First-principles data

According to hybrid DFT (HSE06), Zn2CdSTeSe [Cm] has a CdZn2STe2–CdZn2SSe2 mixing energy (P3m1 endmembers as reference) of 6.658 meV atom⁻¹.